Simulation summary

DD-r2SCANH run on kesterite ZnAg2GeS4 (space group I-4), on the lattice of Ag2ZnSiS4 finished: calculated min. direct gap = 2.547 eV; vs experiment: unstrained ZnAg2GeS4 (tetragonal, I-42m): band gap = 2.5 eV